Calculated properties

orthorhombic BaGeO2 in Pbcm, orthorhombic | DFT (r2SCAN) | mean atomic volume: 18.8 Å3/atom